At the r2SCAN+rVV10 level, C₂₃H₁₆ [P1̄, no. 2] shows an average Bader charge of C of -0.03 e and an average Bader charge of H of 0.04 e.
According to r2SCAN+rVV10, NaCuBr4 [P21/c] has an average Bader charge of Na of 0.87 e, an average Bader charge of Cu of 0.80 e and an average Bader charge of Br of -0.42 e.
At the r²SCAN level, MgRh₄Zr₃ [R3̄m, no. 166] shows an average Bader charge of Mg of 1.57 e, an average Bader charge of Zr of 1.65 e and an average Bader charge of Rh of -1.63 e.
According to r²SCAN, Ga₃Pr₅ [I4/mcm, no. 140] has an average Bader charge of Pr of 1.02 e and an average Bader charge of Ga of -1.70 e.
According to r²SCAN, Ni₉Se₈ [Fm3̄m, no. 225] has an average Bader charge of Ni of 0.37 e and an average Bader charge of Se of -0.42 e.
At the r²SCAN level, CuRh₃Zr₂ [P3̄m1, no. 164] shows an average Bader charge of Zr of 1.69 e, an average Bader charge of Rh of -1.09 e and an average Bader charge of Cu of -0.12 e.
At the r²SCAN level, Au₃Bi [R3̄m, no. 166] shows an average Bader charge of Au of -0.21 e and an average Bader charge of Bi of 0.62 e.
At the r²SCAN level, BGe₂V₆ [P6̄2m, no. 189] shows an average Bader charge of V of 0.71 e, an average Bader charge of Ge of -1.29 e and an average Bader charge of B of -1.69 e.
At the r2SCAN+rVV10 level, BiSbSc₄Te₂ [P2/m, no. 10] shows an average Bader charge of Sc of 1.55 e, an average Bader charge of Bi of -1.60 e, an average Bader charge of Sb of -1.74 e and an average Bader charge of Te of -1.43 e.
According to r²SCAN, PSc₂ [Pnma, no. 62] has an average Bader charge of Sc of 1.16 e and an average Bader charge of P of -2.32 e.
At the r2SCAN+rVV10 level, C₇H₆AgF₃N₄O₃S [P2₁, no. 4] shows an average Bader charge of Ag of 0.62 e, an average Bader charge of C of 0.53 e, an average Bader charge of O of -1.39 e, an average Bader charge of N of -0.81 e, an average Bader charge of H of 0.27 e and an average Bader charge of S of 3.51 e.
At the r²SCAN level, MgSn₄Ti [I4/mcm, no. 140] shows an average Bader charge of Mg of 1.53 e, an average Bader charge of Ti of 0.94 e and an average Bader charge of Sn of -0.62 e.